At the r²SCAN level, the Pt3Si (011) surface [Pnma] shows a vacuum work function of 5.37 eV.